W4GeC2As (P-6m2) by r2SCAN meta-GGA -> crystal density 14.03 g/cm³, average distance from each atom to its closest neighbor 2.274 Å, lattice parameter along the a axis 3.215 Å, unit-cell edge length c 11.99 Å, average W-site bond length (3 nearest neighbors) 2.142 Å
HgInAsSe (R3m) by r2SCAN meta-GGA (remark: without LO-TO splitting) -> highest-frequency Γ mode without LO–TO splitting 216 cm⁻¹
Xe (Fm-3m) by rVV10 -> strong-absorption onset (α = 10 μm⁻¹) 6.562 eV, optical reflectance for 589 nm light 6.743 %, RI at 589 nm 1.702, extinction coefficient k at 589 nm 0.000, RI at 193 nm 2.177, extinction coefficient k at 193 nm 0.136; vs expt.: Xe (solid, Fm-3m): refractive index = 1.49 (at 488 nm, 60 K)
kyanite (Al2SiO5) (P-1) by M05 -> theoretical energy gap 9.2 eV; vs expt.: band gap = 9.4 eV (kyanite, 300 K, normal-incidence specular reflectance)
ZrMoSe<sub>4</sub> (P2/m) by rev-vdW-DF2 -> enthalpy of formation -0.8 eV per atom
Cu<sub>5</sub>PdNi<sub>2</sub> (I4/mmm) by r2SCAN meta-GGA -> DOS within ~0.2 eV of E<sub>F</sub> 0.613 states/eV per atom, G<sub>VRH</sub> 62.62 GPa, Young's modulus (Voigt–Reuss–Hill average) 168.4 GPa, elastic stiffness coefficient c<sub>11</sub> 229.5 GPa, elastic stiffness coefficient c<sub>12</sub> 151.6 GPa, elastic stiffness coefficient c<sub>13</sub> 162.1 GPa
La<sub>4</sub>LuZr<sub>3</sub>Bi<sub>2</sub>Sb<sub>2</sub> (C2) by HSE06 hybrid DFT -> theoretical energy gap 0.0 eV
Pb<sub>2</sub>RuTaO<sub>6</sub> (P4/mmm), ε<sub>biax</sub> = +2% in the (110) plane by AM05 -> net magnetic moment μ 0.1 μB/atom